First-principles data

We ran r2SCAN+rVV10 on Cs2NpBr6 (Fm-3m) and found that its bulk modulus is 15 GPa.
When MnTeS (F-43m) is calculated with r2SCAN, the mean electron mass is 1.10 electron masses.
When Rb2WBr4F2 (C2/m) is calculated with r2SCAN+U+rVV10, the mean electron mass is 21.00 electron masses.
When Sc3IrIn3Ge2 (P-62m) is calculated with r2SCAN, the nearest neighbours (In–Ge) is 2.70 Å, the nearest neighbours (Ir–In) is 2.73 Å and the nearest neighbours (Sc–Ir) is 2.83 Å.
When Hf4C2TeS (P-6m2) is calculated with r2SCAN, the mean Bader charge (Hf) is 1.79 e, the mean Bader charge (C) is -2.28 e, the mean Bader charge (Te) is -1.16 e and the mean Bader charge (S) is -1.43 e.
We ran r2SCAN on ScIn5 (Cmmm) and found that its mean Bader charge (Sc) is 1.38 e and its mean Bader charge (In) is -0.28 e.
We ran HSE06 on Ba2AlIr3O12 (R-3m) and found that its calculated least direct gap is 0.89 eV.
When SiH2 (P21/m) is calculated with r2SCAN+rVV10, the mean electron mass is 1.30 electron masses.
When strontium hafnium sulfide (Pmc21) is calculated with r2SCAN, the hole mass (along c) is 0.56 m_e, the hole mass (along b) is 0.56 m_e and the hole mass (along a) is 0.59 m_e.
When Pd6AuZn (P4/mmm) is calculated with r2SCAN, the unscreened plasma energy of free electrons is 5.91 eV, the least unscreened plasma energy over polarisations is 5.77 eV, the plasmonic quality −ε1/ε2 at 633 nm is 0.59, the sunlight absorbed by an opaque piece is 30 %, the daylight through a 10 nm film is 26 % and the width of hyperbolic range is 0.00 eV.
When Ba2MgZrSe5 (Cmc21) is calculated with r2SCAN+rVV10, the electron mass (along a) is 0.24 m_e, the electron mass (along c) is 1.2 m_e and the electron mass (along b) is 8.0 m_e.
When C12H12Br2CuN2 (C2/c) is calculated with r2SCAN+rVV10, the hole mass (at 5° from the normal to the ab plane) is 5.8 m_e, the hole mass (along b) is 8.2 m_e and the hole mass (at 5° from a) is 18 m_e.
We ran r2SCAN on Fe2Rh5Ir5 (P-1) and found that its sizes of spin moments (with spin-orbit coupling, Fe) is 3.24 μB.
When Sc2TaRh3 (Cmmm) is calculated with r2SCAN, the calculated band gap is 0.0 eV.
When Co2Ni5Rh (Pbam) is calculated with r2SCAN, the volume is 11 Å³ per atom.
When Rb3PuCl6 (P21/c) is calculated with r2SCAN+rVV10, the volume is 34 Å³ per atom.